V5Si in Cmmm, No. 65 by PET-OMAD-S (machine-learned potential) → volume 12.7 Å³ per atom
TiRhCu2 in I4/mmm, No. 139 by DFT-PBEsol → volume 12.8 Å³ per atom
Ir5Pt3 in P4/mmm, at 5 GPa by PET-MAD-S 1.6 (machine-learned potential) → volume 14.4 Å³ per atom
PtNi in R-3m by DFT-PBEsol → volume 13.0 Å³ per atom
Ti4CN2 in I-4m2, No. 119 by DFT-PBEsol → volume 10.8 Å³ per atom
BeSe (beryllium selenide) in P4/nmm, No. 129, ε_[100] = +0.5%, uniaxial by rVV10 → volume 19.0 Å³ per atom
Ag5Pd in R32, No. 155 by DFT-HSE06 → volume 17.2 Å³ per atom
Rb2Sb2STe2Se in P1, No. 1 by r2SCAN+SOC → volume 39.7 Å³ per atom